First-principles data

According to DLPNO-CCSD(T)/CBS//B3LYP-D4 plus ωB97M-V/SMD solvation with no outer waters and a literature proton hydration energy, the aqueous equilibrium [TaO(C2H4NO2)(OH)2(H2O)] ⇌ [TaO(C2H4NO2)(OH)3]⁻ + H⁺ (ligand, in any protonation state: glycinate) (remark: the same calculation in ωB97M-V/SMD missed its lab check; the method's mean absolute error on like measurements is 4.4 log units) has a dissociation constant (pKa, 25 °C) of 7.4.
At the PBE0-D3(BJ)/SMD//B3LYP-D4 with no outer waters and a literature proton hydration energy level, the aqueous equilibrium [SiF(OH)4]⁻ ⇌ [SiO2F(OH)]²⁻ + H2O + H⁺ (remark: the same calculation in ωB97M-V/SMD missed its lab check; the method's mean absolute error on like measurements is 4.1 log units) shows a dissociation constant (pKa, 25 °C) of 23.7.
At the LC-ωPBE-D3(BJ)/SMD//B3LYP-D4 with no outer waters and a literature proton hydration energy level, the aqueous deprotonation reaction [Ce(C6H4O2)(H2O)7]⁺ → [Ce(C6H4O2)(OH)(H2O)4] + H⁺ + 2 H2O (ligand, in any protonation state: catecholate) (remark: the same calculation in ωB97M-V/SMD missed its lab check; the method's mean absolute error on like measurements is 4.1 log units) shows a dissociation constant (pKa, 25 °C) of 11.2.
According to LC-ωPBE-D3(BJ)/SMD//B3LYP-D4 with no outer waters and a literature proton hydration energy, the acid dissociation [Cu(OH)(H2O)5]²⁺ ⇌ [CuO(H2O)4]⁺ + H2O + H⁺ in water (remark: the same calculation in ωB97M-V/SMD missed its lab check; the method's mean absolute error on like measurements is 4.1 log units; a ligand is largely a radical, so the oxidation state is only formal) has a dissociation constant (pKa, 25 °C) of -3.1.
According to LC-ωPBE-D3(BJ)/SMD//B3LYP-D4 with no outer waters and a literature proton hydration energy, the aqueous-phase deprotonation reaction [V(H2O)6]²⁺ → [V(OH)(H2O)5]⁺ + H⁺ (remark: the same calculation in ωB97M-V/SMD missed its lab check; the method's mean absolute error on like measurements is 4.1 log units) has a dissociation constant (pKa, 25 °C) of 13.1.
According to ωB97M-V/SMD//B3LYP-D4 with 12 explicit outer waters, the aqueous-phase deprotonation reaction [Ga(C2H4NO2)(H2O)4]²⁺ → [Ga(C2H4NO2)(OH)(H2O)3]⁺ + H⁺ (ligand, in any protonation state: glycinate) (remark: this method missed its lab check; the method's mean absolute error on like measurements is 1.6 log units) has a dissociation constant (pKa, 25 °C) of 1.3 and a standard Gibbs free energy of reaction at 25 °C of 7.7 kJ mol⁻¹.
At the r2SCAN-D4/SMD//B3LYP-D4 with no outer waters and a literature proton hydration energy level, the acid dissociation [Fe(C2HO4)(H2O)5]²⁺ ⇌ [Fe(C2O4)(H2O)4]⁺ + H2O + H⁺ in water (ligand, in any protonation state: oxalate) (remark: the same calculation in ωB97M-V/SMD missed its lab check; the method's mean absolute error on like measurements is 4.0 log units) shows a dissociation constant (pKa, 25 °C) of -10.7.
According to ωB97M-V/SMD//B3LYP-D4 with no outer waters and a literature proton hydration energy, the acid dissociation [Ni(OH)2(H2O)4] ⇌ [Ni(OH)3(H2O)3]⁻ + H⁺ in water (remark: this method missed its lab check; the method's mean absolute error on like measurements is 4.1 log units) has a dissociation constant (pKa, 25 °C) of 15.5 and a standard Gibbs free energy of reaction at 25 °C of 88.6 kJ mol⁻¹.
According to r2SCAN-D4/SMD//B3LYP-D4 with no outer waters and a literature proton hydration energy, the aqueous equilibrium [Co(C2H3O2)(H2O)5]⁺ ⇌ [Co(C2H3O2)(OH)(H2O)4] + H⁺ (ligand, in any protonation state: acetate) (remark: the same calculation in ωB97M-V/SMD missed its lab check; the method's mean absolute error on like measurements is 4.0 log units) has a dissociation constant (pKa, 25 °C) of 11.2.
At the LC-ωPBE-D3(BJ)/SMD//B3LYP-D4 with no outer waters and a literature proton hydration energy level, GeCl3(OH)(aq) + H2O = GeCl3(OH)2⁻ + H⁺ (remark: the same calculation in ωB97M-V/SMD missed its lab check; the method's mean absolute error on like measurements is 4.1 log units) shows a dissociation constant (pKa, 25 °C) of 2.1.
According to PBE0-D3(BJ)/SMD//B3LYP-D4 with 12 explicit outer waters, NbO(C2H3O2)(OH)2(H2O)(aq) + H2O = NbO(C2H3O2)(OH)3(H2O)⁻ + H⁺ (ligand, in any protonation state: acetate) (remark: the same calculation in ωB97M-V/SMD missed its lab check; the method's mean absolute error on like measurements is 2.2 log units) has a dissociation constant (pKa, 25 °C) of 1.9.
According to ωB97M-V/SMD//B3LYP-D4 with 12 explicit outer waters, the aqueous-phase deprotonation reaction [In(H2PO4)(H2O)5]²⁺ → [In(HPO4)(H2O)5]⁺ + H⁺ (ligand, in any protonation state: phosphate) (remark: this method missed its lab check; the method's mean absolute error on like measurements is 1.6 log units) has a dissociation constant (pKa, 25 °C) of 1.0 and a standard Gibbs free energy of reaction at 25 °C of 5.9 kJ mol⁻¹.